Computed values

TaNbWMo in F-43m, +2.25% uniaxial strain along [001] by HISS -> calculated electronic band gap 0.00 eV
Ag2Cd2InGa in #6, +1.2% isotropic strain within the (001) plane by PET-OMAD-S (machine-learned potential) -> mean atomic volume 19.5 Å^3/atom